[HSE06 on r2SCAN geometries] low-density amorphous InGaZnO4 (5.24 g/cm³), In atom (neighbours O at 2.04, 2.11, 2.13, 2.27 and 2.35 Å; nearest metal Zn at 2.83 Å; 4.79 Å from the defect) at an O vacancy (charge +1; the missing O was bonded to 2 Ga and 2 Zn; nearest metals Ga at 1.7 Å, Zn at 2.1 Å, Zn at 2.3 Å, Ga at 2.6 Å and Zn at 3.5 Å) (remark: a learned potential made the glass; the structure isn't a minimum in HSE06; this form is never the stable one in HSE06): s-channel spin population in the atom's projector augmented-wave sphere = 0.003 electrons, on-site p spin magnetisation within the PAW radius = 0.001 electrons, d component of the site-projected spin magnetisation (PAW sphere) = 0.000 electrons